compound  system  method  remark  ΔE_B(O 1s, initial state) with respect to the pristine-film O average [eV]  initial-state oxygen 1s core-electron binding energy minus that of the same atom without the defect [eV]
amorphous In-Zn oxide (In:Zn = 1:2)  O atom (bonded to 2 In and 2 Zn; 3.21 Å from the defect) at interstitial H (charge -1; as H on metal; nearest metals Zn at 1.7 Å, Zn at 1.8 Å, In at 2.9 Å, Zn at 3.0 Å and Zn at 3.2 Å)  r2SCAN  not checked against measurements; a learned potential made the glass; usually not the lowest form at this charge; without the cell's charged background, about 0.2 eV higher per unit of positive charge; with the core hole its sign may differ  0.20  0.00
amorphous phase of In-Ga-Zn-O with 2:1:3 cation stoichiometry  O atom (bonded to 4 Zn; 3.16 Å from the defect) at an O vacancy (charge +2; the missing O was bonded to 1 Ga and 3 Zn; nearest metals Zn at 2.3 Å, Zn at 2.4 Å, Zn at 2.6 Å, Ga at 3.0 Å and Zn at 3.4 Å)  r2SCAN  not checked against measurements; a learned potential made the glass; without the cell's charged background, about 0.2 eV higher per unit of positive charge; with the core hole its sign may differ  0.02  0.23
amorphous In-Ga-Zn oxide (In:Ga:Zn = 4:1:1)  O atom (bonded to 3 In and 1 Zn; 2.69 Å from the defect) at interstitial H (charge -1; as H on metal; nearest metals Zn at 1.6 Å, In at 1.9 Å, Ga at 2.8 Å, In at 2.9 Å and Ga at 3.0 Å)  r2SCAN  not checked against measurements; a learned potential made the glass; usually not the lowest form at this charge; includes a lasting rearrangement of the glass; without the cell's charged background, about 0.2 eV higher per unit of positive charge; with the core hole its sign may differ  0.17  -0.16
amorphous phase of In-Ga-Zn-O with 5:1:6 cation stoichiometry  O atom (bonded to 2 In and 2 Zn; 3.11 Å from the defect) at an O vacancy holding one H (charge +1; as H on metal; the missing O was bonded to 1 In and 2 Zn; nearest metals Zn at 1.9 Å, Zn at 2.0 Å, In at 2.3 Å, Zn at 2.8 Å and Zn at 3.1 Å)  r2SCAN  not checked against measurements; a learned potential made the glass; includes a lasting rearrangement of the glass; without the cell's charged background, about 0.2 eV higher per unit of positive charge; with the core hole its sign may differ  0.23  -0.10